Calculated properties

crystal	symmetry	system	method	remark	result
carborundum (SiC)	P6₃mc	6H polytype, in shear on (0001) along [1-100], other stresses relaxed	GGA-PBEsol	the same calculation in r2SCAN missed its lab check	ideal shear strength τ_max (first peak of true stress vs. strain) 27.4 GPa
elemental silicon (Si)	P6₃/mmc	hexagonal-diamond structure, in shear on (10-10) along [-12-10], other stresses relaxed	r²SCAN	this method missed its lab check	ideal shear strength τ_max (first peak of true stress vs. strain) 11.2 GPa; τ_ideal/G 0.152
Cu₃Sn	Pmmn	D0a structure, axes b < c < a, in shear on (010) along [100], other stresses relaxed	GGA-PBEsol	the same calculation in r2SCAN missed its lab check	ideal shear strength τ_max (first peak of true stress vs. strain) 5.74 GPa
germanium (Ge)	Fd-3m	ordered alloy with silicon at a site fraction x = 1/16 on the germanium sublattice, neutral Ge15Si cell of symmetry F-43m, in shear on (111) along [11-2], other stresses relaxed	RPBE	not checked against measurements; earlier instabilities weren't tested	ideal shear strength τ_max (first peak of true stress vs. strain) 5.06 GPa; engineering shear strain γm corresponding to the stress maximum 24.5 %; solute-induced relative change in the ideal shear strength (ISS) of the host 2.5 %
cadmium(II) selenide (CdSe)	P6₃mc	wurtzite structure, in shear on (0001) along [1-100], other stresses relaxed	GGA-PBEsol	the same calculation in r2SCAN missed its lab check	ideal shear strength τ_max (first peak of true stress vs. strain) 2.13 GPa
nickel monogermanide (NiGe)	Pnma	MnP-type structure, axes b < a < c, in shear on (010) along [100], other stresses relaxed	RPBE	the same calculation in r2SCAN missed its lab check	ideal shear strength τ_max (first peak of true stress vs. strain) 11.3 GPa
TiB2	P6/mmm	AlB2-type structure, in shear on (0001) along [1-100], other stresses relaxed	r²SCAN	this method missed its lab check	ideal shear strength τ_max (first peak of true stress vs. strain) 46.4 GPa; τ_ideal/G 0.175
RuSi	Pm-3m	in shear on (001) along [100], other stresses relaxed	GGA-PBEsol	the same calculation in r2SCAN missed its lab check; in r2SCAN an instability sets in before the peak	ideal shear strength τ_max (first peak of true stress vs. strain) 26.0 GPa
beryllium monoxide (BeO)	P6₃mc	wurtzite structure, in shear on (10-10) along [-12-10], other stresses relaxed	GGA-PBEsol	the same calculation in r2SCAN missed its lab check	ideal shear strength τ_max (first peak of true stress vs. strain) 26.7 GPa
indium monophosphide (InP)	F-43m	ordered alloy with carbon at a site fraction x = 1/8 on the phosphorus sublattice, neutral In8P7C cell of symmetry F-43m, in shear on (111) along [11-2], other stresses relaxed	r²SCAN	not checked against measurements; earlier instabilities weren't tested	ideal shear strength τ_max (first peak of true stress vs. strain) 4.43 GPa; engineering shear strain γm corresponding to the stress maximum 36.8 %; solute-induced relative change in the ideal shear strength (ISS) of the host -6.8 %
trisilicon tetranitride (Si₃N₄)	P31c	α-Si3N4-type structure, in shear on (0001) along [-12-10], other stresses relaxed	HSE06 on r²SCAN geometries	the same calculation in r2SCAN missed its lab check; the indices depend on the axes' setting, which may be turned 180° about c from the usual one	ideal shear strength (estimated at the r2SCAN peak strain) 36.1 GPa
diantimony tritelluride (Sb₂Te₃)	R-3m	tetradymite structure, in shear on (0001) along [2-1-10], other stresses relaxed	r²SCAN+rVV10	this method missed its lab check	ideal shear strength τ_max (first peak of true stress vs. strain) 0.57 GPa; τ_ideal/G 0.035